First-principles data

ordered Ba$_{0.8}$Sr$_{0.2}$SnO$_{3}$ [No. 166] by DFT-r2SCAN -> elastic constant (C11) 297 GPa, elastic constant (C12) 91.7 GPa, elastic constant (C13) 92.0 GPa, elastic constant (C33) 296 GPa, elastic constant (C44) 102 GPa, elastic constant (C14) -0.9 GPa
Be$_{8}$Os$_{3}$Ta [No. 156] by DFT-r2SCAN -> unscreened plasma energy of free electrons 3.52 eV, least unscreened plasma energy over polarisations 2.59 eV, lowest plasmon 22.61 eV, sunlight absorbed by an opaque piece 43 %, daylight through a 10 nm film 19 %, width of hyperbolic range 0.00 eV
Ba3VS5 [Pnma] by r²SCAN+rVV10 -> hole mass (along b) 3.6 m_e, hole mass (along c) 3.8 m_e
Zn$_{2}$Mg$_{7}$Ba$_{3}$ [No. 166] by DFT-r2SCAN -> reflectance (450 nm) 62 %, reflectance (550 nm) 62 %, reflectance (633 nm) 64 %, reflectance (650 nm) 65 %
MnCuTl$_{2}$Br$_{5}$ [No. 36] by r²SCAN+U+rVV10 -> sizes of spin moments (with spin-orbit coupling, Mn) 4.55 μB
GdSO$_{5}$H [No. 14] by DFT-r2SCAN -> bulk modulus 92 GPa
Ta$_{4}$CN$_{3}$ [No. 221] by DFT-r2SCAN -> unscreened plasma energy of free electrons 9.65 eV, plasmonic quality −ε1/ε2 at 633 nm 2.8, sunlight absorbed by an opaque piece 11 %, daylight through a 10 nm film 31 %, mean interband ε2 from 800 to 2500 nm 36
Ca2Y3Mg2 [Cmmm] by DFT-r2SCAN -> hydrostatic bulk modulus 27.4 GPa
Bi$_{2}$PdBa$_{3}$ [No. 62] by DFT-HSE06 -> computed band gap 0.61 eV
NiPdZn2 [P4/mmm] by DFT-r2SCAN -> reflectance (450 nm) 46 %, reflectance (550 nm) 57 %, reflectance (633 nm) 60 %, reflectance (650 nm) 60 %
Bi$_{2}$Sc$_{2}$Ba$_{2}$S [No. 139] by r²SCAN+rVV10 -> net magnetic moment 0.18 μB per atom
Fe3Rh4Cu [R-3m] by DFT-r2SCAN -> site moments (Cu) 0.06 μB